Calculations on a free-standing (100) film of 6 cation layers cut from body-centred tetragonal (P42/mnm) AlN (indexed on a 5.3 × 5.3 × 3.1 Å cell, 2×1 cell, with 3 H2O taken up on each face per 33 Å² cell) with r2SCAN+rVV10 (remark: not checked against measurements) yield a mean bond length of N bound to 4 cations (at the surface) of 1.89 Å, a mean Bader charge of N bound to 4 cations (at the surface) of -2.40 e, a mean bond length of NH2 bound to 1 cation (at the surface) of 1.84 Å, a mean Bader charge of NH2 bound to 1 cation (at the surface) of -0.79 e, a mean bond length of NH3 bound to 1 cation (at the surface) of 2.12 Å and a mean Bader charge of NH3 bound to 1 cation (at the surface) of -0.01 e.